(101) surface of α-cristobalite SiO₂ with 4.9 Q³ silanols/nm², band of the symmetric Mo-Cl stretch of Cl bonded to Mo (one mode per cell) at the reacting site before the step O-MoCl4* + NH3 → O-MoCl3(NH2)* + HCl (earlier: MoCl5 binds at O-H and loses Cl as HCl), 1.6 nm² cell; r2SCAN+rVV10 (remark: such values missed their lab check in r2SCAN+rVV10); harmonic vibrational frequency: 402 cm^-1